Y2Co3Ge5 (Ibam) was studied in r2SCAN meta-GGA, where its total magnetic moment per atom equals 0.09 μB/atom.